First-principles data

LaCu3Pt2 [P6/mmm] was studied in PBE (remark: doubtful: it includes the strain energy of another functional's geometry), where its E<sub>mix</sub> (ref. LaCu<sub>5</sub> and LaPt<sub>5</sub>, both P6/mmm) equals -132.9 meV atom⁻¹.